Calculated properties

WIn$_2$O$_3$ (space group No. 2) by DFT-HSE06 -> volume 16.3 Å³ per atom